Computed values

Y at an W site in a-W2N, mean over sites by RPBE on r²SCAN geometries (remark: not checked against measurements; a learned potential made the glass; only 2 sites gave a value; sites were chosen for an easy hop of the host's atom) -> binding energy to a neighbouring W vacancy (positive if they attract) 0.92 eV
Pd on W's site in amorphous W50Si20N30, mean over sites by RPBE on r²SCAN geometries (remark: not checked against measurements; a learned potential made the glass; only 1 site gave a value; sites were chosen for an easy hop of the host's atom) -> binding energy to a neighbouring W vacancy (positive if they attract) 0.31 eV, activation energy of the vacancy hop relative to W's own (barrier difference less binding) -1.30 eV